Within SevenNet-l3i5 (machine-learned potential), tetragonal ScPt6Zn (P4/mmm, no. 123) (remark: without LO-TO splitting) is found to have an ω_max(Γ) of 237 1/cm.
Lu3Co2Zn (P4/mmm) was studied in PET-OMat-S (machine-learned potential) (remark: without LO-TO splitting), where its ω_max(Γ) equals 162 1/cm.